{"formula": "BaLaNaS3", "sg": "Cmcm", "xc": "PBEsol", "computed min. direct gap [eV]": 2.187}
{"formula": "SbPbF7", "sg": "P-1", "xc": "HISS", "computed band gap [eV]": 6.23}
{"formula": "Hf2Ir2Co2InPb", "sg": "P-4m2", "xc": "TPSS", "formation enthalpy [eV per atom]": -0.37}
{"formula": "CSe2", "sg": "P42/mnm", "xc": "r²SCAN+D3(BJ)", "remark": "doubtful", "average electron effective mass [m₀]": 1.13}
{"formula": "Ti3VN4", "sg": "Cmmm", "case": "-1.5% biaxial strain in the (001) plane", "xc": "r²SCAN", "longest Ti–neighbour distance in the first coordination sphere [angstrom]": 2.102, "strain perpendicular to the (001) plane [%]": 0.944}
{"formula": "Li5PTe", "sg": "P4/mmm", "xc": "LDA", "hole effective mass m_h* harmonically averaged over directions [m₀]": 0.456, "shear modulus (VRH average) [GPa]": 31.43, "Young's modulus (Voigt–Reuss–Hill average) [GPa]": 74.10, "elastic tensor component C11 [GPa]": 94.73, "elastic tensor component C12 [GPa]": -5.89}
{"formula": "EuIn2", "sg": "Imma", "xc": "r²SCAN", "total magnetic moment per atom [μ_B/atom]": 2.40}
{"formula": "Hg3ZnS2Te2", "sg": "P3m1", "xc": "LDA", "mean atomic volume [Å3/atom]": 27.2}
{"formula": "MnFePtNi9", "sg": "P4mm", "case": "-2.4% biaxial strain in the (001) plane", "xc": "SevenNet-l3i5 (machine-learned potential)", "mean atomic volume [Å3/atom]": 11.1}
{"formula": "RhPt2Cu4Ni", "sg": "I4/mmm", "xc": "HISS+SOC", "computed band gap [eV]": 0.00}
{"formula": "PtAlIn", "sg": "P4/nmm", "xc": "r²SCAN", "mean atomic volume [Å3/atom]": 19.4}
{"formula": "MgCu2-type LaAl2", "xc": "PBEsol", "electronic density of states near the Fermi level (within about 0.2 eV) [states/eV per atom]": 0.642, "shear modulus (VRH average) [GPa]": 48.33, "Young's modulus (Voigt–Reuss–Hill average) [GPa]": 118.4, "elastic tensor component C11 [GPa]": 145.9, "elastic tensor component C12 [GPa]": 34.45, "elastic tensor component C44 [GPa]": 43.93, "observed": "C11 = 144 GPa"}